Computed values

- TaSn4S7Se3 (No. 156), neutral Sn-on-Se antisite (Sn(Se)) (site 2 of 3), calculated in a cell of 45 atoms: rev-vdW-DF2 N(E) within ~0.4 eV of EF 0.237 states/eV per atom
- Zr3SiGe2 (No. 15): r2SCAN N(E) within ~0.4 eV of EF 0.343 states/eV per atom, ΔE_mix vs. Cmcm ZrSi and Cmcm ZrGe 7.519 meV atom⁻¹
- Zr2MoRh (P4/mmm), Nb substituting for Mo, 1 in 8: PBEsol N(E) within ~0.4 eV of EF 0.814 states/eV per atom
- Sc2MnPd9 (No. 123), substitutional Lu impurity at the Sc site (Lu(Sc)), 1 out of 4: r2SCAN N(E) within ~0.4 eV of EF 0.701 states/eV per atom, spin polarisation of the electronic states near the Fermi level -2.67 %, total magnetization of the cell 9.267 μ_B, largest single-site spin moment (m_max) 4.219 μ_B
- Pd2AuZn (No. 123), substitutional Hg impurity at the Au site (Hg(Au)), 1 out of 8: HSE06 N(E) within ~0.4 eV of EF 0.204 states/eV per atom
- Mg3Pt3Zn2 (No. 193), substitutional Ga impurity at the Zn site (Ga(Zn)), 1 out of 8: HSE06 N(E) within ~0.4 eV of EF 0.313 states/eV per atom
- MgCuIn4 (I4/mcm), Au substituting for Cu, 1 in 4: HSE06 N(E) within ~0.4 eV of EF 0.251 states/eV per atom
- Ti4Nb4Mo7Pb (Immm), close pair: vdW-DF3-opt1 N(E) within ~0.4 eV of EF 0.983 states/eV per atom
- La6Sb2AsTe3 (No. 2): HSE06 N(E) within ~0.4 eV of EF 0.341 states/eV per atom
- Ti5WMn4 (No. 123), neutral Mn-on-W antisite (Mn(W)), calculated in a cell of 40 atoms: r2SCAN (remark: doubtful: the cells may be in different spin or electronic states, so their differences needn't come from the stated change) N(E) within ~0.4 eV of EF 0.941 states/eV per atom, total magnetization of the cell 14.27 μ_B
- CuO (P42/mmc), Pb substituting for Cu, 1 in 16: r²SCAN+SOC N(E) within ~0.4 eV of EF 0.510 states/eV per atom
- Ta7NbN4 (No. 156), substitutional O impurity at the N site (O(N)) (site 4 of 4), 1 out of 16: HSE06 N(E) within ~0.4 eV of EF 0.341 states/eV per atom
- TaMo (No. 99), neutral Mo vacancy defect (Vac(Mo)) (next to 9 Mo and 5 Ta), calculated in a cell of 24 atoms: HSE06 N(E) within ~0.4 eV of EF 0.729 states/eV per atom
- FeNi2W (No. 123), substitutional Mn impurity at the Fe site (Mn(Fe)), x_Mn = 25%: PBEsol N(E) within ~0.4 eV of EF 0.820 states/eV per atom
- MoIr2 (No. 62): GAM N(E) within ~0.4 eV of EF 0.573 states/eV per atom
- Pd6CuBi (P4/mmm): rev-vdW-DF2 N(E) within ~0.4 eV of EF 0.925 states/eV per atom
- Co2Pd2Ni5 (C2/m): HSE06 (remark: doubtful: the cell isn't fully relaxed) N(E) within ~0.4 eV of EF 0.281 states/eV per atom, spin polarisation of the electronic states near the Fermi level -24.72 %, largest single-site spin moment (m_max) 2.194 μ_B
- D88 Zr5Si3, substitutional Li impurity at the Si site (Li(Si)), 1 out of 12: r2SCAN N(E) within ~0.4 eV of EF 0.565 states/eV per atom
- β1-Cu3Al, substitutional Ag impurity at the Cu site (Ag(Cu)) (next to 8 Cu), 1 out of 24: BEEF-vdW N(E) within ~0.4 eV of EF 0.270 states/eV per atom
- Ni6BSi2 (No. 157), neutral Ni vacancy defect (Vac(Ni)) (13-fold site), calculated in a cell of 27 atoms: r2SCAN N(E) within ~0.4 eV of EF 0.453 states/eV per atom
- PdAgF4 (No. 15), substitutional S impurity at the F site (S(F)) (2-fold site), 1 out of 16: r2SCAN N(E) within ~0.4 eV of EF 0.392 states/eV per atom
- SnZrNb2S8 (No. 156), substitutional Cu impurity at the Sn site (Cu(Sn)), 1 out of 4: rVV10 N(E) within ~0.4 eV of EF 0.455 states/eV per atom
- niobium gallium carbide (No. 166), substitutional Pb impurity at the Ga site (Pb(Ga)), 1 out of 7: r2SCAN N(E) within ~0.4 eV of EF 0.480 states/eV per atom
- Sr2Ga3Al (No. 187), neutral Al vacancy defect (Vac(Al)), calculated in a cell of 24 atoms: r2SCAN N(E) within ~0.4 eV of EF 0.427 states/eV per atom